Computed values

Crystal & Space group & System & Method & Result \\
\hline
trirutile-type lithium hexafluorotitanate & - & (001) face, slab thickness = 13.4 Å & PET-MAD-S 1.6+D3(BJ) (machine-learned potential) & specific surface energy 0.48 J/m² \\
HfZrTi2O8 & C222 & - & DFT (PBEsol) & cell length a 5.490 Å; b 10.10 Å; c-axis length 5.490 Å \\